Simulation summary

* low-density amorphous InGaZnO4 (5.53 g/cm³), O atom (bonded to 1 In, 1 Ga and 2 Zn; 3.17 Å from the defect) at an O vacancy (charge 0; the missing O was bonded to 2 In, 1 Ga and 1 Zn; nearest metals Zn at 1.5 Å, Ga at 1.6 Å, In at 2.3 Å, In at 2.6 Å and Zn at 3.8 Å): DFT-r2SCAN (remark: such values missed their lab check; a learned potential made the glass) quadrupole coupling C_Q of ¹⁷O -4.09 MHz, field-gradient asymmetry η 0.36
* amorphous In-Ga-Zn-O (In:Ga:Zn = 5:1:6), O atom (bonded to 2 In and 1 Ga; 3.64 Å from the defect) at interstitial H (charge +1; as a hydroxyl; nearest metals Zn at 2.2 Å, Zn at 2.5 Å, In at 2.6 Å, In at 2.7 Å and Ga at 2.9 Å): LAK on r2SCAN geometries (remark: such values missed their lab check; a learned potential made the glass) quadrupole coupling C_Q of ¹⁷O 4.49 MHz
* amorphous In-Ga-Zn-O (In:Ga:Zn = 1:2:1), O atom (bonded to 1 In, 2 Ga and 1 Zn; 2.98 Å from the defect) at interstitial H (charge -1; as a hydroxyl; nearest metals Zn at 2.3 Å, Zn at 2.4 Å, Ga at 2.5 Å, In at 2.7 Å and In at 3.0 Å): DFT-r2SCAN (remark: such values missed their lab check; a learned potential made the glass; metals trap two of the electrons, and in HSE06 such forms are almost never as stable as charge +1) quadrupole coupling C_Q of ¹⁷O 3.84 MHz, field-gradient asymmetry η 0.70
* amorphous In-Ga-Zn-O (In:Ga:Zn = 1:3:2), O atom (bonded to 2 In, 1 Ga and 1 Zn; 3.05 Å from the defect) at interstitial H (charge -1; as H on metal; nearest metals In at 1.7 Å, Zn at 1.9 Å, Ga at 2.3 Å, Ga at 2.9 Å and In at 3.3 Å): DFT-r2SCAN (remark: such values missed their lab check; a learned potential made the glass; usually not the lowest form at this charge) quadrupole coupling C_Q of ¹⁷O 4.26 MHz, field-gradient asymmetry η 0.32
* amorphous ternary oxide containing indium and gallium in a mole ratio of 1 to 1, O atom (bonded to 3 Ga; 2.88 Å from the defect) at interstitial H (charge -1; as H on metal; nearest metals In at 1.8 Å, Ga at 2.1 Å, In at 2.3 Å, Ga at 3.3 Å and In at 3.4 Å): DFT-r2SCAN (remark: such values missed their lab check; a learned potential made the glass; usually not the lowest form at this charge) quadrupole coupling C_Q of ¹⁷O 5.24 MHz, field-gradient asymmetry η 0.53
* amorphous In-Ga-Zn-O (In:Ga:Zn = 5:1:3), O atom (bonded to 3 In; 3.79 Å from the defect) at interstitial H (charge -1; as a hydroxyl; nearest metals Zn at 2.5 Å, Zn at 2.6 Å, Zn at 2.6 Å, In at 2.9 Å and In at 2.9 Å): DFT-r2SCAN (remark: such values missed their lab check; a learned potential made the glass; metals trap two of the electrons, and in HSE06 such forms are almost never as stable as charge +1; includes a lasting rearrangement of the glass) quadrupole coupling C_Q of ¹⁷O 6.06 MHz, field-gradient asymmetry η 0.20
* amorphous In-Ga-Zn oxide (In:Ga:Zn = 3:1:2), O atom (bonded to 3 In and 1 Zn; 3.06 Å from the defect) at an O vacancy (charge +2; the missing O was bonded to 3 In and 1 Ga; nearest metals Ga at 2.2 Å, In at 2.3 Å, In at 2.4 Å, In at 2.5 Å and Zn at 3.2 Å): HSE06 on r2SCAN geometries (remark: such values missed their lab check; a learned potential made the glass) quadrupole coupling C_Q of ¹⁷O 3.59 MHz
* amorphous In-Ga-Zn-O (In:Ga:Zn = 3:1:1), O atom (bonded to 2 In, 1 Ga and 1 Zn; 3.69 Å from the defect) at an O vacancy (charge 0; the missing O was bonded to 2 In, 1 Ga and 1 Zn; nearest metals In at 1.4 Å, Ga at 1.7 Å, Zn at 2.5 Å, In at 2.5 Å and In at 3.7 Å): HSE06 on r2SCAN geometries (remark: such values missed their lab check; a learned potential made the glass; the sign means little, as η is near 1) quadrupole coupling C_Q of ¹⁷O -1.74 MHz
* amorphous In-Ga-Zn-O (In:Ga:Zn = 1:1:4), O atom (bonded to 1 Ga and 2 Zn; 2.70 Å from the defect) at interstitial H (charge -1; as H on metal; nearest metals Zn at 1.7 Å, Zn at 1.7 Å, In at 2.8 Å, Ga at 3.0 Å and Zn at 3.4 Å): LAK on r2SCAN geometries (remark: such values missed their lab check; a learned potential made the glass; usually not the lowest form at this charge) quadrupole coupling C_Q of ¹⁷O 4.39 MHz
* amorphous In-Ga-Zn oxide (In:Ga:Zn = 2:2:1), O atom (bonded to 2 Ga and 1 Zn; 2.65 Å from the defect) at interstitial H (charge -1; as H on metal; nearest metals Zn at 1.7 Å, Ga at 1.7 Å, Ga at 3.1 Å, Ga at 3.4 Å and Zn at 3.5 Å): HSE06 on r2SCAN geometries (remark: such values missed their lab check; a learned potential made the glass; usually not the lowest form at this charge) quadrupole coupling C_Q of ¹⁷O 5.44 MHz
* amorphous In-Ga-Zn-O (In:Ga:Zn = 4:2:3), O atom (bonded to 1 Ga and 3 Zn; 3.26 Å from the defect) at interstitial H (charge +1; as a hydroxyl; nearest metals Zn at 2.3 Å, Zn at 2.4 Å, In at 2.7 Å, In at 2.8 Å and Ga at 2.9 Å): LAK on r2SCAN geometries (remark: such values missed their lab check; a learned potential made the glass; the structure isn't a minimum in HSE06; includes a lasting rearrangement of the glass) quadrupole coupling C_Q of ¹⁷O 3.27 MHz
* amorphous In-Ga-Zn-O (In:Ga:Zn = 4:1:1), O atom (bonded to 1 In and 3 Zn at 1.96 to 2.35 Å), defect-free, quenched sample 3: r2SCAN with semicore states (remark: such values missed their lab check; a learned potential made the glass) quadrupole coupling C_Q of ¹⁷O 1.74 MHz